Relaxed structures from a DFT study of an α-In2Se3-type monolayer of Al2SSe2 (S-Al-Se-Al-Se from the bottom)

They can include metastable forms, forms that only their symmetry keeps from distorting, and reference structures, such as a clean host or a free molecule. Many lattices were held, and may come from another functional.

A free-standing sheet (2 Al, 1 S and 2 Se atoms), relaxed in r2SCAN+rVV10 with the lattice free:
5
Lattice="3.186 -1.8394 0 3.186 1.8394 0 0 0 21" pbc="T T F"
S 0 0 7.458
Al 2.124 0 8.418
Se 2.124 0 10.714
Al 4.248 0 12.313
Se 0 0 13.543

A free-standing sheet (2 Al, 1 S and 2 Se atoms), relaxed in r2SCAN+rVV10:
5
Lattice="3.186 -1.8394 0 3.186 1.8394 0 0 0 21" pbc="T T F"
S 5.098 0 7.664
Al 0.85 0 8.686
Se 2.974 0 10.469
Al 5.098 0 12.237
Se 0.85 0 13.443

A free-standing sheet (2 Al, 1 S and 2 Se atoms), relaxed in r2SCAN+rVV10:
5
Lattice="3.186 -1.8394 0 3.186 1.8394 0 0 0 21" pbc="T T F"
S 3.185 -1.839 7.464
Al 2.124 0.001 8.424
Se 2.124 -0.001 10.72
Al 4.249 -0.001 12.319
Se 0 0 13.548

A free-standing sheet (2 Al, 1 S and 2 Se atoms), relaxed in r2SCAN+rVV10:
5
Lattice="3.186 -1.8394 0 3.186 1.8394 0 0 0 21" pbc="T T F"
S 4.673 0.736 7.451
Al 3.611 -1.104 8.504
Se 2.548 0.735 10.119
Al 2.549 0.736 12.413
Se 4.673 0.736 13.561

A free-standing sheet (2 Al, 1 S and 2 Se atoms), relaxed in r2SCAN+rVV10:
5
Lattice="3.186 -1.8394 0 3.186 1.8394 0 0 0 21" pbc="T T F"
S 5.293 0 7.604
Al 1.052 0 8.603
Se 2.532 0 10.516
Al 5.15 0 12.28
Se 0.842 0 13.497

A free-standing sheet (2 Al, 1 S and 2 Se atoms), relaxed in r2SCAN+rVV10 with the lattice free:
5
Lattice="3.118 -1.8002 0 3.118 1.8002 0 0 0 21" pbc="T T F"
S 4.989 0 7.626
Al 0.831 0 8.682
Se 2.91 0 10.471
Al 4.989 0 12.242
Se 0.831 0 13.48

A free-standing sheet (2 Al, 1 S and 2 Se atoms), relaxed in r2SCAN+rVV10 with the lattice free:
5
Lattice="3.1985 -1.8535 0 3.1393 1.7507 0 0 0 21" pbc="T T F"
S 5.105 -0.183 7.604
Al 0.89 -0.181 8.645
Se 2.595 0.137 10.472
Al 5.242 -0.026 12.277
Se 0.957 0.013 13.501

A free-standing sheet (2 Al, 1 S and 2 Se atoms), relaxed in r2SCAN+rVV10 with the lattice free:
5
Lattice="3.14 -1.7505 0 3.1979 1.8534 0 0 0 21" pbc="T T F"
S 5.106 0.182 7.604
Al 0.891 0.18 8.645
Se 2.594 -0.134 10.472
Al 5.242 0.026 12.276
Se 0.956 -0.014 13.502

A free-standing sheet (2 Al, 1 S and 2 Se atoms), relaxed in r2SCAN+rVV10 with the lattice free:
5
Lattice="3.1721 -1.7995 0 3.1721 1.7995 0 0 0 21" pbc="T T F"
S 5.155 0 7.604
Al 0.924 0 8.637
Se 2.571 0 10.479
Al 5.224 0 12.276
Se 0.929 0 13.504

A free-standing sheet (2 Al, 1 S and 2 Se atoms), relaxed in r2SCAN+rVV10 with the lattice free:
5
Lattice="3.1863 -1.8396 0 3.1863 1.8396 0 0 0 21" pbc="T T F"
S 2.549 0 7.458
Al 4.673 0 8.416
Se 4.673 0 10.712
Al 2.549 0 12.316
Se 0.425 0 13.542

A free-standing sheet (2 Al, 1 S and 2 Se atoms), relaxed in r2SCAN+rVV10 with the lattice free:
5
Lattice="3.1865 -1.8397 0 3.1865 1.8397 0 0 0 21" pbc="T T F"
S 4.674 0.736 7.554
Al 3.611 -1.104 8.606
Se 2.549 0.736 10.22
Al 2.549 0.736 12.514
Se 4.674 0.736 13.661

A free-standing sheet (2 Al, 1 S and 2 Se atoms), relaxed in r2SCAN+rVV10 while held at one point of the path of reversal:
5
Lattice="3.186 -1.8394 0 3.186 1.8394 0 0 0 21" pbc="T T F"
S 5.098 0 7.665
Al 0.85 0 8.691
Se 2.974 0 10.457
Al 5.098 0 12.241
Se 0.85 0 13.445

A free-standing sheet (2 Al, 1 S and 2 Se atoms), relaxed in r2SCAN+rVV10 while held at one point of the path of reversal:
5
Lattice="3.186 -1.8394 0 3.186 1.8394 0 0 0 21" pbc="T T F"
S 5.177 0.032 7.574
Al 0.938 0.038 8.582
Se 2.566 -0.007 10.431
Al 5.249 -0.031 12.223
Se 0.939 -0.033 13.438

A free-standing sheet (2 Al, 1 S and 2 Se atoms), relaxed in r2SCAN:
5
Lattice="3.1957 -1.845 0 3.1957 1.845 0 0 0 21" pbc="T T F"
S 5.113 0 7.666
Al 0.852 0 8.684
Se 2.983 0 10.469
Al 5.113 0 12.24
Se 0.852 0 13.442

A free-standing sheet (2 Al, 1 S and 2 Se atoms), relaxed in r2SCAN:
5
Lattice="3.1957 -1.845 0 3.1957 1.845 0 0 0 21" pbc="T T F"
S 4.687 0.738 7.455
Al 3.622 -1.107 8.504
Se 2.556 0.737 10.119
Al 2.557 0.738 12.415
Se 4.687 0.738 13.557

A free-standing sheet (2 Al, 1 S and 2 Se atoms), relaxed in r2SCAN:
5
Lattice="3.1957 -1.845 0 3.1957 1.845 0 0 0 21" pbc="T T F"
S 0 0 7.472
Al 2.13 0 8.427
Se 2.13 0 10.725
Al 4.261 0 12.325
Se 0 0 13.55

A free-standing sheet (2 Al, 1 S and 2 Se atoms), relaxed in r2SCAN:
5
Lattice="3.1957 -1.845 0 3.1957 1.845 0 0 0 21" pbc="T T F"
S 2.557 0 7.462
Al 4.687 0 8.414
Se 4.687 0 10.712
Al 2.557 0 12.317
Se 0.426 0 13.539

A free-standing sheet (2 Al, 1 S and 2 Se atoms), relaxed in r2SCAN with the lattice free:
5
Lattice="3.126 -1.8048 0 3.126 1.8048 0 0 0 21" pbc="T T F"
S 5.002 0 7.628
Al 0.834 0 8.679
Se 2.918 0 10.47
Al 5.002 0 12.244
Se 0.834 0 13.478

A free-standing sheet (2 Al, 1 S and 2 Se atoms), relaxed in r2SCAN with the lattice free:
5
Lattice="3.2111 -1.8602 0 3.1492 1.7527 0 0 0 21" pbc="T T F"
S 5.125 -0.188 7.605
Al 0.896 -0.186 8.642
Se 2.594 0.138 10.472
Al 5.265 -0.028 12.28
Se 0.962 0.013 13.501

A free-standing sheet (2 Al, 1 S and 2 Se atoms), relaxed in r2SCAN with the lattice free:
5
Lattice="3.1957 -1.8448 0 3.1959 1.8453 0 0 0 21" pbc="T T F"
S 3.195 -1.844 7.472
Al 2.13 0.001 8.427
Se 2.131 0 10.725
Al 4.262 0 12.325
Se 0.001 -0.001 13.55

A free-standing sheet (2 Al, 1 S and 2 Se atoms), relaxed in r2SCAN with the lattice free:
5
Lattice="3.1825 -1.8063 0 3.1825 1.8063 0 0 0 21" pbc="T T F"
S 5.2 0 7.6
Al 0.957 0 8.625
Se 2.559 0 10.487
Al 5.224 0 12.282
Se 0.912 0 13.506

A free-standing sheet (2 Al, 1 S and 2 Se atoms), relaxed in r2SCAN with the lattice free:
5
Lattice="3.1959 -1.8451 0 3.1959 1.8451 0 0 0 21" pbc="T T F"
S 2.557 0 7.462
Al 4.687 0 8.414
Se 4.687 0 10.712
Al 2.557 0 12.317
Se 0.426 0 13.539

A free-standing sheet (2 Al, 1 S and 2 Se atoms), relaxed in r2SCAN with the lattice free:
5
Lattice="3.1963 -1.8454 0 3.1963 1.8454 0 0 0 21" pbc="T T F"
S 4.688 0.738 7.557
Al 3.622 -1.107 8.606
Se 2.557 0.738 10.22
Al 2.557 0.738 12.516
Se 4.688 0.738 13.658

A free-standing sheet (2 Al, 1 S and 2 Se atoms), relaxed in r2SCAN while held at one point of the path of reversal:
5
Lattice="3.1957 -1.845 0 3.1957 1.845 0 0 0 21" pbc="T T F"
S 5.113 0 7.667
Al 0.852 0 8.688
Se 2.983 0 10.457
Al 5.113 0 12.244
Se 0.852 0 13.443

A free-standing sheet (2 Al, 1 S and 2 Se atoms), relaxed in r2SCAN while held at one point of the path of reversal:
5
Lattice="3.1957 -1.845 0 3.1957 1.845 0 0 0 21" pbc="T T F"
S 5.199 0.04 7.573
Al 0.949 0.046 8.575
Se 2.559 -0.004 10.433
Al 5.266 -0.04 12.228
Se 0.94 -0.043 13.44

A free-standing sheet (2 Al, 1 S and 2 Se atoms), relaxed in PBEsol with the lattice free:
5
Lattice="3.1775 -1.8345 0 3.1775 1.8345 0 0 0 21" pbc="T T F"
S 0 0 7.512
Al 2.118 0 8.495
Se 2.118 0 10.806
Al 4.237 0 12.384
Se 0 0 13.633

A free-standing sheet (2 Al, 1 S and 2 Se atoms), relaxed in PBEsol:
5
Lattice="3.1775 -1.8345 0 3.1775 1.8345 0 0 0 21" pbc="T T F"
S 5.084 0 7.661
Al 0.847 0 8.7
Se 2.966 0 10.468
Al 5.084 0 12.222
Se 0.847 0 13.449

A free-standing sheet (2 Al, 1 S and 2 Se atoms), relaxed in PBEsol:
5
Lattice="3.1775 -1.8345 0 3.1775 1.8345 0 0 0 21" pbc="T T F"
S 3.177 -1.834 7.445
Al 2.118 0 8.429
Se 2.118 0 10.739
Al 4.237 0 12.318
Se 0 0 13.567

A free-standing sheet (2 Al, 1 S and 2 Se atoms), relaxed in PBEsol:
5
Lattice="3.1775 -1.8345 0 3.1775 1.8345 0 0 0 21" pbc="T T F"
S 4.66 0.733 7.434
Al 3.601 -1.102 8.504
Se 2.541 0.733 10.097
Al 2.543 0.736 12.405
Se 4.661 0.736 13.579

A free-standing sheet (2 Al, 1 S and 2 Se atoms), relaxed in PBEsol:
5
Lattice="3.1775 -1.8345 0 3.1775 1.8345 0 0 0 21" pbc="T T F"
S 5.159 0 7.632
Al 0.926 0 8.66
Se 2.626 0 10.478
Al 5.2 0 12.249
Se 0.916 0 13.48

A free-standing sheet (2 Al, 1 S and 2 Se atoms), relaxed in PBEsol:
5
Lattice="3.1775 -1.8345 0 3.1775 1.8345 0 0 0 21" pbc="T T F"
S 2.542 0 7.441
Al 4.66 0 8.422
Se 4.66 0 10.731
Al 2.542 0 12.314
Se 0.424 0 13.56

A free-standing sheet (2 Al, 1 S and 2 Se atoms), relaxed in PBEsol with the lattice free:
5
Lattice="3.1095 -1.7952 0 3.1095 1.7952 0 0 0 21" pbc="T T F"
S 4.975 0 7.62
Al 0.829 0 8.693
Se 2.902 0 10.47
Al 4.975 0 12.229
Se 0.829 0 13.488

A free-standing sheet (2 Al, 1 S and 2 Se atoms), relaxed in PBEsol with the lattice free:
5
Lattice="3.1648 -1.8356 0 3.1223 1.7617 0 0 0 21" pbc="T T F"
S 5.066 -0.132 7.605
Al 0.881 -0.131 8.666
Se 2.641 0.117 10.472
Al 5.156 -0.026 12.255
Se 0.925 0 13.503

A free-standing sheet (2 Al, 1 S and 2 Se atoms), relaxed in PBEsol with the lattice free:
5
Lattice="3.1238 -1.7616 0 3.164 1.8352 0 0 0 21" pbc="T T F"
S 5.067 0.129 7.605
Al 0.881 0.127 8.666
Se 2.64 -0.112 10.471
Al 5.158 0.027 12.255
Se 0.925 0 13.503

A free-standing sheet (2 Al, 1 S and 2 Se atoms), relaxed in PBEsol with the lattice free:
5
Lattice="3.15 -1.7931 0 3.15 1.7931 0 0 0 21" pbc="T T F"
S 5.079 0 7.608
Al 0.875 0 8.667
Se 2.627 0 10.467
Al 5.184 0 12.254
Se 0.934 0 13.504

A free-standing sheet (2 Al, 1 S and 2 Se atoms), relaxed in PBEsol with the lattice free:
5
Lattice="3.1788 -1.8353 0 3.1788 1.8353 0 0 0 21" pbc="T T F"
S 2.543 0 7.442
Al 4.662 0 8.422
Se 4.662 0 10.731
Al 2.543 0 12.314
Se 0.424 0 13.559

A free-standing sheet (2 Al, 1 S and 2 Se atoms), relaxed in PBEsol with the lattice free:
5
Lattice="3.1779 -1.8347 0 3.1779 1.8347 0 0 0 21" pbc="T T F"
S 4.661 0.734 7.537
Al 3.602 -1.101 8.607
Se 2.542 0.734 10.2
Al 2.542 0.734 12.508
Se 4.661 0.734 13.681

A free-standing sheet (2 Al, 1 S and 2 Se atoms), relaxed in PBEsol while held at one point of the path of reversal:
5
Lattice="3.1775 -1.8345 0 3.1775 1.8345 0 0 0 21" pbc="T T F"
S 5.084 0 7.662
Al 0.847 0 8.703
Se 2.966 0 10.459
Al 5.084 0 12.225
Se 0.847 0 13.45

A free-standing sheet (2 Al, 1 S and 2 Se atoms), relaxed in PBEsol while held at one point of the path of reversal:
5
Lattice="3.1775 -1.8345 0 3.1775 1.8345 0 0 0 21" pbc="T T F"
S 5.143 0.01 7.583
Al 0.91 0.011 8.612
Se 2.627 -0.001 10.423
Al 5.217 -0.01 12.199
Se 0.932 -0.01 13.43

A free-standing sheet (2 Al, 1 S and 2 Se atoms), relaxed in PBEsol while held at one point of the path of reversal:
5
Lattice="3.1775 -1.8345 0 3.1775 1.8345 0 0 0 21" pbc="T T F"
S 5.091 -0.088 7.581
Al 0.868 -0.101 8.612
Se 3.089 0.315 10.429
Al 4.996 -0.083 12.199
Se 0.784 -0.044 13.43

A free-standing sheet (2 Al, 1 S and 2 Se atoms), relaxed in LDA with the lattice free:
5
Lattice="3.1561 -1.8222 0 3.1561 1.8222 0 0 0 21" pbc="T T F"
S 0 0 7.531
Al 2.104 0 8.507
Se 2.104 0 10.804
Al 4.208 0 12.373
Se 0 0 13.615

A free-standing sheet (2 Al, 1 S and 2 Se atoms), relaxed in LDA:
5
Lattice="3.1561 -1.8222 0 3.1561 1.8222 0 0 0 21" pbc="T T F"
S 5.05 0 7.678
Al 0.842 0 8.711
Se 2.946 0 10.468
Al 5.05 0 12.212
Se 0.842 0 13.431

A free-standing sheet (2 Al, 1 S and 2 Se atoms), relaxed in LDA:
5
Lattice="3.1561 -1.8222 0 3.1561 1.8222 0 0 0 21" pbc="T T F"
S 3.156 -1.822 7.465
Al 2.104 0 8.44
Se 2.104 0 10.738
Al 4.208 0 12.306
Se 0 0 13.548

A free-standing sheet (2 Al, 1 S and 2 Se atoms), relaxed in LDA:
5
Lattice="3.1561 -1.8222 0 3.1561 1.8222 0 0 0 21" pbc="T T F"
S 4.629 0.728 7.453
Al 3.576 -1.095 8.516
Se 2.524 0.728 10.1
Al 2.526 0.731 12.395
Se 4.629 0.731 13.559

A free-standing sheet (2 Al, 1 S and 2 Se atoms), relaxed in LDA:
5
Lattice="3.1561 -1.8222 0 3.1561 1.8222 0 0 0 21" pbc="T T F"
S 5.123 0 7.651
Al 0.918 0 8.672
Se 2.611 0 10.478
Al 5.166 0 12.238
Se 0.911 0 13.461

A free-standing sheet (2 Al, 1 S and 2 Se atoms), relaxed in LDA:
5
Lattice="3.1561 -1.8222 0 3.1561 1.8222 0 0 0 21" pbc="T T F"
S 2.525 0 7.46
Al 4.629 0 8.433
Se 4.629 0 10.729
Al 2.525 0 12.303
Se 0.421 0 13.541

A free-standing sheet (2 Al, 1 S and 2 Se atoms), relaxed in LDA with the lattice free:
5
Lattice="3.0899 -1.7839 0 3.0899 1.7839 0 0 0 21" pbc="T T F"
S 4.944 0 7.638
Al 0.824 0 8.704
Se 2.884 0 10.47
Al 4.944 0 12.219
Se 0.824 0 13.469

A free-standing sheet (2 Al, 1 S and 2 Se atoms), relaxed in LDA with the lattice free:
5
Lattice="3.1451 -1.8242 0 3.1025 1.7502 0 0 0 21" pbc="T T F"
S 5.034 -0.133 7.624
Al 0.875 -0.132 8.677
Se 2.625 0.116 10.472
Al 5.125 -0.025 12.244
Se 0.92 0.001 13.483

A free-standing sheet (2 Al, 1 S and 2 Se atoms), relaxed in LDA with the lattice free:
5
Lattice="3.1038 -1.7499 0 3.1443 1.8239 0 0 0 21" pbc="T T F"
S 5.035 0.131 7.624
Al 0.874 0.128 8.677
Se 2.624 -0.112 10.471
Al 5.126 0.026 12.244
Se 0.92 -0.001 13.483

A free-standing sheet (2 Al, 1 S and 2 Se atoms), relaxed in LDA with the lattice free:
5
Lattice="3.1303 -1.7816 0 3.1303 1.7816 0 0 0 21" pbc="T T F"
S 5.045 0 7.627
Al 0.868 0 8.679
Se 2.612 0 10.466
Al 5.153 0 12.243
Se 0.93 0 13.485

A free-standing sheet (2 Al, 1 S and 2 Se atoms), relaxed in LDA with the lattice free:
5
Lattice="3.1571 -1.8228 0 3.1571 1.8228 0 0 0 21" pbc="T T F"
S 2.526 0 7.461
Al 4.63 0 8.433
Se 4.63 0 10.729
Al 2.526 0 12.303
Se 0.421 0 13.54

A free-standing sheet (2 Al, 1 S and 2 Se atoms), relaxed in LDA with the lattice free:
5
Lattice="3.1562 -1.8222 0 3.1562 1.8222 0 0 0 21" pbc="T T F"
S 4.629 0.729 7.555
Al 3.577 -1.093 8.618
Se 2.525 0.729 10.202
Al 2.525 0.729 12.497
Se 4.629 0.729 13.661

A free-standing sheet (2 Al, 1 S and 2 Se atoms), relaxed in LDA while held at one point of the path of reversal:
5
Lattice="3.1561 -1.8222 0 3.1561 1.8222 0 0 0 21" pbc="T T F"
S 5.05 0 7.68
Al 0.842 0 8.714
Se 2.946 0 10.459
Al 5.05 0 12.215
Se 0.842 0 13.432

A free-standing sheet (2 Al, 1 S and 2 Se atoms), relaxed in LDA while held at one point of the path of reversal:
5
Lattice="3.1561 -1.8222 0 3.1561 1.8222 0 0 0 21" pbc="T T F"
S 5.107 0.009 7.601
Al 0.903 0.011 8.624
Se 2.611 -0.001 10.423
Al 5.181 -0.009 12.188
Se 0.926 -0.009 13.411

A free-standing sheet (2 Al, 1 S and 2 Se atoms), relaxed in LDA while held at one point of the path of reversal:
5
Lattice="3.1561 -1.8222 0 3.1561 1.8222 0 0 0 21" pbc="T T F"
S 5.058 -0.085 7.6
Al 0.863 -0.098 8.624
Se 3.065 0.311 10.428
Al 4.963 -0.083 12.188
Se 0.779 -0.045 13.411

A free-standing sheet (2 Al, 1 S and 2 Se atoms), loosely relaxed in r2SCAN+rVV10:
5
Lattice="3.186 -1.8394 0 3.186 1.8394 0 0 0 21" pbc="T T F"
S 2.575 -0.007 7.461
Al 4.7 -0.007 8.419
Se 4.698 0.006 10.716
Al 2.572 0.01 12.323
Se 0.449 0.009 13.549
